Computed values

Within r2SCAN, Ni2Pd2Bi3Sb (space group P-6m2, No. 187) is found to have a volume of 20.4 Å³/atom.

La4Lu (space group I4/m, No. 87) was studied in r2SCAN+rVV10, where its formation energy equals 0.04 eV/atom.

CrMn3NiSb4 (space group Pm) was studied in r2SCAN, where its volume equals 20.2 Å³/atom.

CaRhSi (space group P21/c, No. 14) was studied in r2SCAN, where its volume equals 19.1 Å³/atom.

The (10-10) surface of LiBaBi (space group P63/mmc) was studied in HSE06, with the vacuum from r2SCAN+rVV10, where its ionisation energy by HSE06 at the most stable face equals 3.06 eV and its electron affinity by HSE06 equals 2.12 eV.

Sc2CO (space group I41/amd) was studied in HSE06+D3, where its volume equals 11.5 Å³/atom.

SnClF3 (space group I4mm) was studied in r2SCAN+rVV10, where its density equals 3.74 g/cm³ and its cohesive energy equals 3.77 eV/atom.

Within r2SCAN, a (103)-oriented surface of CeNi2Si2 (space group I4/mmm, No. 139) is found to have a work function of 3.77 eV.